Q: What does DFT-r2SCAN give for Ca₂Gd₃Bi₃TeO₁₃ in C2/m?
A: The density is 6.31 g/cm³, the energy above competing phases is 56 meV/atom and the cohesive energy is 5.30 eV/atom.